DFT results

With scattering in proportion to the density of states in r2SCAN with spin-orbit coupling, we obtain for Ag2CdSnTeSe3 (Cm) (temperature: 300, doping: 20) a p-type Seebeck coefficient S (10²⁰ cm⁻³, 300 K, DOS-proportional scattering) of 30 μV/K.
With scattering in proportion to the density of states in r2SCAN with spin-orbit coupling, we obtain for orthorhombic ZnSnN2 (Pna21) (temperature: 300, doping: 20) a p-type Seebeck coefficient S (10²⁰ cm⁻³, 300 K, DOS-proportional scattering) of 116 μV/K.
With scattering in proportion to the density of states in r2SCAN with spin-orbit coupling, we obtain for In2GeSe (I-42d) (temperature: 300, doping: 20) a p-type Seebeck coefficient S (10²⁰ cm⁻³, 300 K, DOS-proportional scattering) of 96 μV/K.